DFT results

Ce₃PuO₈ (space group Cmmm)
functional: r2SCAN+U
NN Pu–O separation: 2.34 Å
NN Ce–O separation: 2.35 Å

Ti₃Ta₂NbC₆ (space group C2/m)
functional: r2SCAN
NN Ti–C separation: 2.18 Å
NN Ta–C separation: 2.21 Å
NN Nb–C separation: 2.22 Å

DyNiAl₂ (space group Cmcm)
functional: r2SCAN
NN Ni–Al separation: 2.44 Å
NN Dy–Ni separation: 2.81 Å

Rh₃Ir₂Pt₄ (space group C2/m)
functional: r2SCAN
NN Ir–Pt separation: 2.69 Å
NN Rh–Ir separation: 2.69 Å
Rh–Rh nearest-neighbor distance: 2.70 Å

C₆H₉Cl₃N₂O₅Sn (space group P1̄)
functional: r2SCAN+rVV10
NN H–O separation: 1.01 Å
NN N–H separation: 1.01 Å
NN H–C separation: 1.07 Å
NN C–O separation: 1.23 Å
NN N–C separation: 1.34 Å
NN Sn–O separation: 2.12 Å

Rb₂UIBr₅ (space group Cm)
functional: r2SCAN+U
NN U–Br separation: 2.78 Å
NN U–I separation: 3.04 Å
NN Rb–Br separation: 3.54 Å

YMg₅Ir₂ (space group Immm)
functional: r2SCAN
NN Mg–Ir separation: 2.61 Å
NN Y–Ir separation: 2.99 Å

Hf₂Ni₆Al (space group P3̄m1)
functional: r2SCAN
NN Ni–Al separation: 2.33 Å
NN Hf–Ni separation: 2.67 Å

Y₂Rh₃IrSi₄ (space group P4̄m2)
functional: r2SCAN
NN Rh–Si separation: 2.37 Å
NN Ir–Si separation: 2.41 Å
NN Y–Rh separation: 3.12 Å

barium selenite (space group P2₁/m)
functional: r2SCAN
NN Se–O separation: 1.70 Å
NN Ba–O separation: 2.78 Å

ZnInGaTeSe₃ (space group P1)
functional: r2SCAN+rVV10
NN Ga–Se separation: 2.42 Å
NN Zn–Se separation: 2.46 Å
NN In–Se separation: 2.60 Å
NN Ga–Te separation: 2.61 Å

SrIrCuSi₂ (space group I4̄m2)
functional: r2SCAN
NN Cu–Si separation: 2.40 Å
NN Ir–Si separation: 2.40 Å
NN Sr–Si separation: 3.22 Å